Compound & Case & Method & Remark & Result \\
\hline
commensurately strained AlAs epilayer on GaAs(001) & interface #1 & TASK & not checked against measurements & conduction band offset (CBM of AlAs less that of GaAs) 0.19 eV \\
commensurately strained Al0.25Ga0.75N epilayer on GaN(0001) & interface (1): Al0.25Ga0.75N/GaN, GaN surface orientation (0001), Ga-face & r2SCAN meta-GGA & the alloy is an ordered stand-in; not checked against measurements & conduction band offset (CBM of Al0.25Ga0.75N less that of GaN) 0.32 eV \\
MoS2/α-In2Se3 heterostructure (monolayer on polar monolayer) & √7×√7 on 2×2 cells, rotated by 19°, the polar layer strained to fit, the polar layer's dipole towards MoS2, which lies on its fourfold side & rev-vdW-DF2 & not checked against measurements & energy of the MoS2 conduction band minimum minus that of the polar layer 0.382 eV; lowest conduction-band energy of MoS2 referred to the vacuum on the polar-layer side of the heterostructure -5.459 eV \\
InSe monolayer supported on a polar α-In2Se3-like Al2Te3 monolayer & 1×1/1×1 stack, matching strain applied to the polar layer, its 6-fold side facing InSe and its polarization P pointing away & optB86b-vdW & not checked against measurements & energy of the InSe conduction band minimum minus that of the polar layer 0.238 eV; lowest conduction-band energy of InSe referred to the vacuum on the polar-layer side of the heterostructure -3.194 eV \\